Relaxed structures from a DFT study of these cases:
- cleavage on the (111) plane of MgO (Fm-3m)
- the (111) surface of MgO (Fm-3m)

They can include metastable forms, forms that only their symmetry keeps from distorting, and reference structures, such as a clean host or a free molecule. Many lattices were held, and may come from another functional. Learned potentials proposed many of the starting structures, and made any amorphous part.

A slab (7 Mg and 7 O atoms), relaxed in r2SCAN with the first 4 atoms held:
14
Lattice="2.9665 0 0 1.4832 2.569 0 0 0 28.2" pbc="T T F"
O 2.966 1.713 12.305
Mg 1.483 0.856 13.516
O 0 0 14.727
Mg 2.966 1.713 15.938
Mg 1.483 0.856 6.246
O 0 0 7.449
Mg 2.966 1.713 8.716
O 1.483 0.856 9.87
Mg 0 0 11.141
O 1.483 0.856 17.092
Mg 0 0 18.369
O 2.966 1.713 19.501
Mg 1.483 0.856 20.838
O 0 0 21.814

A slab (7 Mg and 7 O atoms, net moment 1.3 μB), relaxed in r2SCAN with the first 4 atoms held:
14
Lattice="2.9665 0 0 1.4832 2.569 0 0 0 28.2" pbc="T T F"
O 2.965 1.713 12.305
Mg 1.482 0.856 13.516
O 2.965 0 14.727
Mg 2.965 1.713 15.938
Mg 1.482 0.856 6.238
O 2.965 0 7.455
Mg 2.965 1.713 8.704
O 1.482 0.856 9.874
Mg 2.965 0 11.128
O 1.482 0.856 17.109
Mg 2.965 0 18.365
O 2.965 1.713 19.522
Mg 1.482 0.856 20.826
O 2.965 0 21.707

A slab (28 Mg and 28 O atoms, net moment 4.2 μB), relaxed in r2SCAN with the first 16 atoms held:
56
Lattice="5.9329 0 0 2.9665 5.1381 0 0 0 28.2" pbc="T T F"
O 2.965 1.713 12.305
O 5.932 1.713 12.305
O 4.449 4.282 12.305
O 7.415 4.282 12.305
Mg 1.482 0.856 13.516
Mg 4.449 0.856 13.516
Mg 2.965 3.426 13.516
Mg 5.932 3.426 13.516
O 2.965 0 14.727
O 5.932 0 14.727
O 4.449 2.569 14.727
O 7.415 2.569 14.727
Mg 2.965 1.713 15.938
Mg 5.932 1.713 15.938
Mg 4.449 4.282 15.938
Mg 7.415 4.282 15.938
Mg 1.482 0.856 6.232
Mg 4.449 0.856 6.232
Mg 2.965 3.426 6.232
Mg 5.932 3.426 6.232
O 2.965 0 7.456
O 5.932 0 7.456
O 4.449 2.569 7.456
O 7.415 2.569 7.456
Mg 2.965 1.713 8.701
Mg 5.932 1.713 8.701
Mg 4.449 4.282 8.701
Mg 7.415 4.282 8.701
O 1.482 0.856 9.875
O 4.449 0.856 9.875
O 2.965 3.426 9.875
O 5.932 3.426 9.875
Mg 2.965 0 11.124
Mg 5.932 0 11.124
Mg 4.449 2.569 11.124
Mg 7.415 2.569 11.124
O 1.482 0.856 17.113
O 4.449 0.856 17.113
O 2.965 3.426 17.113
O 5.932 3.426 17.113
Mg 2.965 0 18.365
Mg 5.932 0 18.365
Mg 4.449 2.569 18.365
Mg 7.415 2.569 18.365
O 2.965 1.713 19.526
O 5.932 1.713 19.526
O 4.449 4.282 19.526
O 7.415 4.282 19.526
Mg 1.482 0.856 20.826
Mg 4.449 0.856 20.826
Mg 2.965 3.426 20.826
Mg 5.932 3.426 20.826
O 2.965 0 21.709
O 5.932 0 21.709
O 4.449 2.569 21.709
O 7.415 2.569 21.709

A slab (14 Mg and 14 O atoms, net moment 2.6 μB), relaxed in r2SCAN with the first 8 atoms held:
28
Lattice="2.9665 0 0 0 5.1381 0 0 0 28.2" pbc="T T F"
O 2.965 1.713 12.305
O 1.482 4.282 12.305
Mg 1.482 0.856 13.516
Mg 2.965 3.426 13.516
O 2.965 0 14.727
O 1.482 2.569 14.727
Mg 2.965 1.713 15.938
Mg 1.482 4.282 15.938
Mg 1.482 0.856 6.233
Mg 2.965 3.425 6.233
O 2.965 0 7.455
O 1.482 2.569 7.455
Mg 2.965 1.713 8.702
Mg 1.482 4.282 8.702
O 1.482 0.856 9.874
O 2.965 3.425 9.874
Mg 2.965 0 11.126
Mg 1.482 2.569 11.126
O 1.482 0.857 17.111
O 2.965 3.426 17.111
Mg 2.965 0 18.365
Mg 1.482 2.569 18.365
O 2.965 1.713 19.524
O 1.482 4.282 19.524
Mg 1.482 0.857 20.826
Mg 2.965 3.426 20.826
O 2.965 0 21.708
O 1.482 2.569 21.708

A slab (14 Mg and 14 O atoms), relaxed in r2SCAN with the first 6 atoms held:
28
Lattice="2.9665 0 0 0 5.1381 0 0 0 29.5" pbc="T T F"
Mg 1.483 0.857 13.516
Mg 0 3.426 13.516
O 0 0 14.727
O 1.483 2.57 14.727
Mg 0 1.713 15.938
Mg 1.483 4.282 15.938
Mg 1.483 0.928 6.648
O 0 0.038 7.38
O 1.483 2.515 7.571
Mg 1.483 4.195 8.589
Mg 0 1.773 8.738
O 1.483 0.837 9.876
O 0 3.442 9.892
Mg 1.483 2.576 11.107
Mg 0 5.132 11.079
O 0 1.714 12.301
O 1.483 4.281 12.309
O 1.483 0.858 17.146
O 0 3.425 17.153
Mg 1.483 2.563 18.347
Mg 0 0.007 18.375
O 0 1.697 19.562
O 1.483 4.302 19.578
Mg 0 3.366 20.717
Mg 1.483 0.944 20.866
O 1.483 2.624 21.884
O 0 5.101 22.074
Mg 1.483 4.211 22.806

A slab (28 Mg and 28 O atoms), relaxed in r2SCAN with the first 16 atoms held:
56
Lattice="5.9329 0 0 2.9665 5.1381 0 0 0 28.2" pbc="T T F"
O 2.966 1.713 12.305
O 5.933 1.713 12.305
O 4.45 4.282 12.305
O 7.416 4.282 12.305
Mg 1.483 0.856 13.516
Mg 4.45 0.856 13.516
Mg 2.966 3.425 13.516
Mg 5.933 3.425 13.516
O 0 0 14.727
O 2.966 0 14.727
O 1.483 2.569 14.727
O 4.45 2.569 14.727
Mg 2.966 1.713 15.938
Mg 5.933 1.713 15.938
Mg 4.45 4.282 15.938
Mg 7.416 4.282 15.938
Mg 1.482 0.857 6.199
Mg 4.449 0.857 6.199
Mg 2.966 3.426 6.199
Mg 5.932 3.426 6.199
O 2.966 0 7.465
O 5.932 0 7.465
O 4.449 2.569 7.465
O 7.415 2.569 7.465
Mg 2.966 1.713 8.671
Mg 5.932 1.713 8.671
Mg 4.449 4.282 8.671
Mg 7.415 4.282 8.671
O 1.483 0.857 9.883
O 4.449 0.857 9.883
O 2.966 3.425 9.883
O 5.932 3.425 9.883
Mg 0 0 11.094
Mg 2.966 0 11.094
Mg 1.483 2.569 11.094
Mg 4.449 2.569 11.094
O 2.968 3.425 17.12
O 1.47 0.864 17.172
O 4.464 0.868 17.153
O 5.93 3.407 17.153
Mg 0.009 0.001 18.356
Mg 2.941 0.014 18.383
Mg 1.487 2.56 18.356
Mg 4.456 2.565 18.352
O 7.41 4.285 19.446
O 3.004 1.75 19.528
O 4.436 4.231 19.528
O 5.917 1.722 19.851
Mg 2.93 3.446 20.529
Mg 4.344 0.73 20.801
Mg 5.99 3.58 20.801
Mg 1.435 0.884 21.214
O 2.937 0.017 21.813
O 7.551 2.845 21.881
O 8.728 4.883 21.881
O 2.341 3.786 22.757

A slab (28 Mg and 28 O atoms), relaxed in r2SCAN with the first 16 atoms held:
56
Lattice="5.9329 0 0 2.9665 5.1381 0 0 0 30.7" pbc="T T F"
Mg 1.483 0.856 13.516
Mg 4.45 0.856 13.516
Mg 2.967 3.425 13.516
Mg 5.933 3.425 13.516
O 0 0 14.727
O 2.967 0 14.727
O 1.483 2.569 14.727
O 4.45 2.569 14.727
Mg 2.967 1.713 15.938
Mg 5.933 1.713 15.938
Mg 4.45 4.282 15.938
Mg 7.416 4.282 15.938
O 1.483 0.856 17.149
O 4.45 0.856 17.149
O 2.967 3.425 17.149
O 5.933 3.425 17.149
Mg 1.483 0.856 6.6
O 0.081 0.047 7.549
O 2.885 0.047 7.549
O 1.483 2.475 7.549
Mg 7.416 4.282 8.282
Mg 2.884 1.665 8.763
Mg 6.016 1.665 8.763
Mg 4.45 4.377 8.763
O 4.45 0.9 9.849
O 3.004 3.403 9.849
O 5.895 3.403 9.848
O 1.483 0.856 9.989
Mg 4.45 2.569 11.096
Mg 7.416 2.59 11.092
Mg 5.951 5.127 11.092
Mg 8.881 5.127 11.092
O 2.971 1.715 12.31
O 5.929 1.715 12.31
O 4.45 4.277 12.31
O 7.416 4.282 12.286
Mg 0 0 18.379
Mg 2.967 0.007 18.355
Mg 1.489 2.566 18.355
Mg 4.444 2.565 18.355
O 2.967 1.713 19.541
O 5.933 1.684 19.581
O 4.425 4.296 19.581
O 7.441 4.296 19.581
Mg 5.933 3.425 20.705
Mg 1.554 0.897 20.813
Mg 4.379 0.897 20.813
Mg 2.967 3.344 20.813
O 4.489 2.592 21.9
O 7.377 2.592 21.9
O 5.933 5.092 21.9
O 0 0 22.472
Mg 5.933 1.888 23.093
Mg 4.602 4.194 23.093
Mg 7.264 4.194 23.093
O 5.933 3.425 24.238
